Calculated properties

CsCl2 (I4/mmm), [100] axis strained uniaxially by -1.5% / AM05 / strain-induced change in total energy: 0.443 meV atom⁻¹ / uniaxial stress (+ tensile, − compressive): -0.178 GPa
CaCuGe (P-6m2) / hybrid DFT (HSE06) (remark: doubtful) / DOS within ~0.2 eV of E_F: 0.277 states/eV per atom / Fermi velocity averaged over the Fermi surface: 7.888 10⁵ m/s
ordered Mg0.75Zn0.25O (P-6m2) / hybrid DFT (HSE06) / computed band gap E_g: 4.11 eV
Pt5SnP (P4/mmm) / PET-OMat-S (machine-learned potential) (remark: without LO-TO splitting) / highest phonon wavenumber at q = 0 (without LO–TO splitting): 327 cm⁻¹
KGeSb (P6_3mc) / DFT-PBEsol / Hill-averaged shear modulus G_H: 17.55 GPa / VRH Young's modulus: 43.57 GPa / single-crystal elastic constant C11: 59.52 GPa / single-crystal elastic constant C12: 18.78 GPa / single-crystal elastic constant C13: 14.29 GPa
hcp Lu, (11-20)-plane biaxial strain: +2% / hybrid DFT (HSE06) / softest optical mode frequency at q = 0 (negative if unstable): 60.37 cm⁻¹
VTe2 (P-3m1), [1-100]–[0001] shear strain: +2.4% / r2SCAN+SOC (remark: doubtful: the cells may be in different spin or electronic states, so their differences needn't come from the stated change) / DOS within ~0.2 eV of E_F: 0.703 states/eV per atom / largest local spin magnetic moment μ_spin: 1.672 Bohr magnetons
CaAl2O4 (P2_1/m) / DFT-PBEsol / formation energy from the elements: -3.13 eV/atom [experiment: CaAl2O4 (P21/c): formation enthalpy = -3.4369 eV/atom (298 K)]
ordered ZrS0.5SeTe0.5 (Cm), [010] axis strained uniaxially by -1.5% / r2SCAN+D3(BJ) (remark: without LO-TO splitting) / highest phonon wavenumber at q = 0 (without LO–TO splitting): 305 cm⁻¹
Cs2KMoBrF5 (I4mm) / DFT (r2SCAN) (remark: without LO-TO splitting) / highest phonon wavenumber at q = 0 (without LO–TO splitting): 478 cm⁻¹
chalcopyrite CdSiAs2 / DFT-PBEsol (remark: without LO-TO splitting) / highest phonon wavenumber at q = 0 (without LO–TO splitting): 380 cm⁻¹
cristobalite-type AlPO4 (I-4), (001)-plane biaxial strain: -2% / hybrid DFT (HSE06) / strain along the (001) plane normal: 0.873 %
ordered YTlS0.5Se1.5 (P3m1) / DFT-PBEsol / computed lowest direct bandgap: 2.109 eV
rhombohedral BaTiO3 (R3m), at 10 GPa / DFT (r2SCAN) / Hill-averaged shear modulus G_H: 137.1 GPa / VRH Young's modulus: 341.5 GPa / ν (Hill average): 0.246 / longitudinal wave speed c_L in a polycrystal: 7.989 km/s / aggregate shear-wave velocity V_S: 4.639 km/s / Θ_D (elastic): 666.5 K [experiment: BaTiO3 (P4mm) at ambient pressure: shear modulus = 38 GPa (ceramic, 298 K, about 99% dense, ultrasonic), Young's modulus = 110 GPa (298 K, poled ceramic), Poisson's ratio = 0.3 (ceramic, poled, 5.55 g/cm3), longitudinal speed of sound = 5470 m/s, or 5.47 km/s (298 K, poled ceramic, along poling axis, constant D (piezoelectrically stiffened)), transverse speed of sound = 3.03 km/s (293 K, sample density 5.5 g/cm3)]
MgPb3Sn2S6 (P3m1), on the lattice of MgPb3Sn2Se6 / hybrid DFT (HSE06) / computed lowest direct bandgap: 1.474 eV
ordered Mg0.5Cd0.25Hg0.25Se (Pm) / DFT (r2SCAN) / compression modulus: 26 GPa